At the TASK on r2SCAN geometries level, the antiphase boundary on (110) in boron monoarsenide (F-43m) (laterally shifted from the ideal geometry, under 2% biaxial tension in the fault plane, 30 Å between periodic faults) (remark: not checked against measurements) shows a calculated bandgap narrowing of 0.345 eV, a VBM shift relative to the perfect crystal of 0.011 eV and a conduction band offset relative to the perfect crystal (positive upward) of -0.334 eV.

At the r2SCAN+rVV10 level, the etch step (*Si)2(*SiF)Si• + CF3I(g) → (*Si)2(*SiF)SiI + CF3(g) (the dangling bond taking I from CF3I) on (2×1) Si(100) with one fluorine atom chemisorbed on each atom of the surface dimers (simulation box with 1.18 nm² in-plane area) (remark: this method missed its lab check on barriers; no saddle was found; semilocal DFT tends to lower or remove radicals' barriers) shows a barrier height above the first point on the reaction path of 0.00 eV and a maximum energy increase from any state to any later state along the reaction path, counting desorption of 0.14 eV.